First-principles data

Task: estimate the PW91 result for the (101) face of SrFe₂As₂ (Sr-122) (space group I4/mmm) (t_film = 11.1 Å) (remark: doubtful).
Answer: density of states within about 0.2 eV of the Fermi level 1.029 states/eV per atom

Q: What does PBE+D3 give for the (110) face of Cd₂SSe (space group P4/mmm) (t_film = 8.3 Å)?
A: The density of states within about 0.2 eV of the Fermi level is 0.109 states/eV per atom.

Q: What does PBE+D3(BJ) give for a sheet of HfSnSe2Te2 (space group Pm) (1 layer) (remark: doubtful)?
A: The density of states within about 0.2 eV of the Fermi level is 0.234 states/eV per atom.

Q: What does PW91 give for the (100) face of MoWO₄ (space group Cmmm) (t_film = 13.9 Å)?
A: The density of states within about 0.2 eV of the Fermi level is 0.396 states/eV per atom.

Task: estimate the DFT (PBE) result for the (110) face of Al₂CuIr (space group Cmme) (t_film = 4.3 Å).
Answer: density of states within about 0.2 eV of the Fermi level 0.586 states/eV per atom

Task: estimate the revPBE result for HfSnSe4 (space group P2/m).
Answer: density of states within about 0.2 eV of the Fermi level 0.213 states/eV per atom

Q: What does r2SCAN meta-GGA give for the (010) face of Ti₅CN₄ (space group Immm) (t_film = 6.4 Å)?
A: The density of states within about 0.2 eV of the Fermi level is 0.359 states/eV per atom.

Q: What does DFT-LDA give for a sheet of 3R-TaS2 (space group R3m) (2 layers)?
A: The density of states within about 0.2 eV of the Fermi level is 0.743 states/eV per atom.

Q: What does DFT (PBEsol) give for NiPtSi₂ (space group Pmn2₁)?
A: The density of states within about 0.2 eV of the Fermi level is 0.281 states/eV per atom.

Task: estimate the DFT-LDA result for rock salt hafnium monocarbide (space group Fm3̄m).
Answer: density of states within about 0.2 eV of the Fermi level 0.146 states/eV per atom

Task: estimate the revPBE result for Pt₂GeSi (space group Pmma).
Answer: density of states within about 0.2 eV of the Fermi level 0.184 states/eV per atom

Task: estimate the DFT (PBEsol) result for the (100) face of NiCoB₂ (space group C2/m) (t_film = 10.8 Å).
Answer: density of states within about 0.2 eV of the Fermi level 0.555 states/eV per atom

Q: What does DFT (PBE) give for MnLaAs (space group P4/nmm)?
A: The density of states within about 0.2 eV of the Fermi level is 0.669 states/eV per atom, the spin polarisation near the Fermi level is -57.41 % and the largest spin moment on one atom is 1.635 μB.

Task: estimate the r2SCAN meta-GGA result for the (110) face of VScSi₄ (space group F222) (t_film = 4.1 Å).
Answer: density of states within about 0.2 eV of the Fermi level 0.487 states/eV per atom

Q: What does r2SCAN meta-GGA give for the (0001) face of Bi₃Pt₂Sb (space group R3̄) (t_film = 7.9 Å)?
A: The density of states within about 0.2 eV of the Fermi level is 0.447 states/eV per atom.

Task: estimate the r2SCAN meta-GGA result for the (110) face of tetragonal tungsten monoboride (t_film = 6.7 Å).
Answer: density of states within about 0.2 eV of the Fermi level 0.446 states/eV per atom